At the LDA level, InGa2AlAs4 (space group I-4) shows a volume of 23.5 Å³/atom. According to PET-OMat-S (machine-learned potential), orthorhombic Co₂NbZr₂ (space group Immm) has a volume of 17.1 Å³/atom. At the LDA level, SrLi2Pd (space group Cmcm) shows a volume of 21.7 Å³/atom. According to rev-vdW-DF2, orthorhombic ordered Ta₀.₂₅Nb₀.₇₅S₂ (space group Imm2) (under 3 GPa) has a volume of 17.9 Å³/atom.